Calculations on gaseous Hf(CF3)(OMe)3 (name: trimethoxo(trifluoromethyl)hafnium) with G0W0@ωB97X-D3(BJ)//ωB97X-D3(BJ) (remark: not checked against measurements) yield a binding energy of occupied level 1 (counted from the highest, with levels of like energy grouped) of 10.4 eV, a binding energy of occupied level 2 (counted from the highest, with levels of like energy grouped) of 10.7 eV, a binding energy of occupied level 3 (counted from the highest, with levels of like energy grouped) of 11.2 eV, a binding energy of occupied level 4 (counted from the highest, with levels of like energy grouped) of 11.7 eV, a binding energy of occupied level 5 (counted from the highest, with levels of like energy grouped) of 14.0 eV and a binding energy of occupied level 6 (counted from the highest, with levels of like energy grouped) of 14.6 eV. Calculations on gaseous Cu(thd) (name: (2,2,6,6-tetramethyl-3,5-heptanedionato)copper) with G0W0@ωB97X-D3(BJ)//ωB97X-D3(BJ) (remark: not checked against measurements) yield a binding energy of occupied level 1 (counted from the highest, with levels of like energy grouped) of 7.9 eV, a binding energy of occupied level 2 (counted from the highest, with levels of like energy grouped) of 8.3 eV, a binding energy of occupied level 3 (counted from the highest, with levels of like energy grouped) of 9.1 eV, a binding energy of occupied level 4 (counted from the highest, with levels of like energy grouped) of 9.3 eV, a binding energy of occupied level 5 (counted from the highest, with levels of like energy grouped) of 9.6 eV and a binding energy of occupied level 6 (counted from the highest, with levels of like energy grouped) of 10.4 eV.